Computed values

## Sc2Hf3N6 (C2/m, no. 12)
DFT (r2SCAN) results
formation energy per atom: -1.96 eV per atom

## Zr5C3S2 (R-3m, no. 166)
DFT (r2SCAN) results
formation energy per atom: -1.45 eV per atom

## CdGe2O5 (Pbam, no. 55)
DFT (r2SCAN) results
formation energy per atom: -1.70 eV per atom

## AuAlS2 (P63/mmc, no. 194)
B3LYP results
formation energy per atom: -0.93 eV per atom

## Ti2BiO (P21/m)
r2SCAN+rVV10 results
formation energy per atom: -1.39 eV per atom

## Pt3AuHgIn (C2/m, no. 12)
DFT (r2SCAN) results
formation energy per atom: -0.23 eV per atom

## MoAlSi (C2, no. 5)
DFT (r2SCAN) results
formation energy per atom: -0.38 eV per atom

## Cs4Sc15S18 (R-3, no. 148), nonmagnetic calculation
r2SCAN+rVV10 results
formation energy per atom: -2.01 eV per atom